Within LAK on r2SCAN geometries, an O atom (bonded to 2 Ga and 2 Zn; 3.20 Å from the defect) at interstitial H (charge -1; as H on metal; nearest metals Zn at 1.7 Å, In at 2.0 Å, Ga at 2.4 Å, Zn at 3.0 Å and Ga at 3.1 Å) in amorphous InGaZnO4 (cooled at 3 K/ps) (remark: such values missed their lab check; a learned potential made the glass; usually not the lowest form at this charge) is found to have a nuclear quadrupole coupling constant C_Q of ¹⁷O of -2.17 MHz.